DFT results

compound; symmetry; case; theory; result
Co4AlIn2Ge; Pmmm; -; PET-OMat-S (machine-learned potential); "shear modulus (Hill average) 52.35 GPa; Young's modulus (Hill average) 139.7 GPa; highest zone-centre vibration of the computed cell 274.1 cm⁻¹; energy of mixing from Co4Al3Ge and Co4In3Ge in the Pmmm structure 81.25 meV/atom; Poisson's ratio (Hill average) 0.334; longitudinal speed of sound in a polycrystal 4.966 km/s"
LaYSc₂Au₄Al₄; C2/m, #12; with the lattice vectors of LaYSc₂Au₄Ga₄; PBEsol; lowest optical phonon at the zone centre (negative if imaginary) 56.12 cm⁻¹
Cu₂ZnSiSSe₃; Cm, #8; (001) biaxial strain, ε = -0.8%; r2SCAN+D3(BJ); volume 19.8 Å³/atom
ZrV₂C; Cmcm, #63; with the lattice vectors of NbV₂C; PBEsol; density of states within about 0.2 eV of the Fermi level 0.744 states/eV per atom